{"formula": "WNb", "sg": "#166", "xc": "WC", "remark": "doubtful: it includes the strain energy of another functional's geometry", "total energy with respect to the Cmme structure [meV atom⁻¹]": 467.5}